Q: What does HSE06 on r2SCAN geometries give for an In atom (neighbours O at 2.08, 2.11, 2.21, 2.22, 2.26 and 2.58 Å; nearest metal Ga at 3.06 Å; 4.84 Å from the defect) at an O vacancy (charge +1; the missing O was bonded to 1 In, 1 Ga and 1 Zn; nearest metals In at 1.8 Å, Ga at 2.2 Å, Zn at 2.2 Å, Zn at 2.8 Å and Ga at 3.0 Å) in amorphous InGaZnO₄ quenched at 3 K/ps (remark: not checked against measurements; a learned potential made the glass; it may ionize in a larger cell; this method's Ga and In couplings were 30 to 70% too small in two measured radicals; the isotropic part lacks core polarization; this form is never the stable one in HSE06)?
A: The ¹¹⁵In hyperfine tensor average (A_xx + A_yy + A_zz)/3 is 75.3 MHz, the ¹¹⁵In HFCC (smallest-magnitude principal component) is 74.5 MHz, the ¹¹⁵In HFCC (intermediate-magnitude principal component) is 75.0 MHz and the ¹¹⁵In hyperfine coupling tensor principal component (largest in magnitude) is 76.5 MHz.